First-principles data

Calculations on I4/mcm V5Si3(110) on F-43m SiC(100) with r2SCAN+rVV10 yield a shortest distance across of 1.80 Å.